Simulation summary

Crystal, Case, Functional, Remark, Result
rutile TiO2 supercell (8 formula units) with 1 Lu substituting for Ti and 1 F for O, "lowest-energy configuration found, zero stress, space group Imm2", HSE06 on r2SCAN+rVV10 geometries, not checked against measurements; 4f levels left out, theoretical electronic band gap 3.7 eV
perovskite-type SrTiO3, "(111) epitaxial film at a biaxial misfit strain of -2%, P-1 phase", r2SCAN+rVV10, not checked against measurements, theoretical electronic band gap 2.4 eV
Gd-doped wurtzite AlN with Gd on 33.3% of cation sites, "(0001) thin film under -3% biaxial strain, one quasirandom Al32Gd16N48 supercell", HSE06 on r2SCAN+rVV10 geometries, this method missed its lab check; 4f levels left out, theoretical electronic band gap (counting any defect levels) 3.8 eV
a parallel bilayer of GaS in AbbA BccB stacking, "sites lettered from the bottom, anions in capitals", HSE06 on r2SCAN+rVV10 geometries, not checked against measurements, theoretical electronic band gap 2.9 eV
ML SnTe (structure type: SnS), "subjected to -2% biaxial strain, after structural optimization of a polar input geometry", DFT (r2SCAN), not checked against measurements, theoretical electronic band gap 0.7 eV
Ti-doped polar orthorhombic ZrO2 (Pca2₁) with Ti on 6.25% of cation sites, "0% biaxial strain relative to the polar phase's (111) plane, lowest-energy orientation for this phase, one Zr30Ti2O64 SQS cell", HSE06 on r2SCAN+rVV10 geometries, not checked against measurements, theoretical electronic band gap (counting any defect levels) 4.7 eV
yttrium-doped TiO2 anatase (2 Y in place of titanium and 1 vacant oxygen site in 8 formula units), "most stable arrangement identified, P1 cell fully relaxed at 0 GPa", DFT (PBEsol), not checked against measurements; the anatase cell is probably only metastable; the anatase cell is partly reconstructed, theoretical electronic band gap 2.8 eV
"GaN with 4.17% cation-site Y doping in the layered-hexagonal (h-BN-type) phase, layers held planar", "cell and ions relaxed to zero stress, single Ga46Y2N48 SQS cell", HSE06 on r2SCAN+rVV10 geometries, this method missed its lab check, theoretical electronic band gap (counting any defect levels) 2.6 eV
180° domain wall on the (11-20) plane in wurtzite GaN, "{11-20} inversion domain boundary, biaxially strained by +1% in the plane normal to [0001]", HSE06 on r2SCAN+rVV10 geometries, not checked against measurements; small changes of the gap are unreliable, "theoretical electronic band gap (of a single domain, on the supercell's k-mesh) 3.1 eV; theoretical electronic band gap (with the walls, on the supercell's k-mesh) 3.1 eV; ΔEv (relative to single domain) 0.05 eV; CBM relative to the single-domain CBM 0.03 eV"
wurtzite CaO, "stress-free, space group P63/mmc", HSE06 on r2SCAN+rVV10 geometries, not checked against measurements; the wurtzite cell's phonons weren't tested, theoretical electronic band gap 4.7 eV
"P21/c HfO2 with 18.8% of the cations replaced by Cr, charge-balanced by O vacancies at 4.69% site concentration", "cell and ions relaxed to zero stress, single Hf26Cr6O61 SQS cell", hybrid DFT (HSE06), not checked against measurements, theoretical electronic band gap (counting any defect levels) 3.6 eV
monoclinic (P21/c) Hf0.5Zr0.5O2 with Y on 12.5% of the cation sites and compensating vacancies on 3.12% of the O sites, "stress-free, one quasi-random Hf14Zr14Y4O62 cell", hybrid DFT (HSE06), not checked against measurements, theoretical electronic band gap (counting any defect levels) 5.2 eV
perovskite-type SrTiO3, "pseudomorphic (111) film on SrIrO3, Cc symmetry", DD-PBE0 on r2SCAN+rVV10 geometries, not checked against measurements, theoretical electronic band gap 3.5 eV
a bilayer of α-In2Se3 (fourfold side up) on α-In2Se3 (fourfold side down) in AbBcA BaCcB stacking, "at -2% biaxial strain, sites lettered from the bottom, anions in capitals", HSE06 on r2SCAN+rVV10 geometries, "not checked against measurements; a layer's own planes slip at some shifts, so it may keep its form only by symmetry", theoretical electronic band gap 1.4 eV
Lu-doped wurtzite AlN with Lu on 8.33% of cation sites, "(0001) thin film under +3% biaxial strain, one quasirandom Al44Lu4N48 supercell", DFT-LDA, the same calculation in HSE06 missed its lab check, theoretical electronic band gap (counting any defect levels) 3.5 eV
zinc blende GaN with Ca on 8.33% of the cation sites and Zr on 8.33% of the cation sites, "stress-free, one quasi-random Ga40Ca4Zr4N48 cell", HSE06 on r2SCAN+rVV10 geometries, this method missed its lab check, theoretical electronic band gap (counting any defect levels) 2.7 eV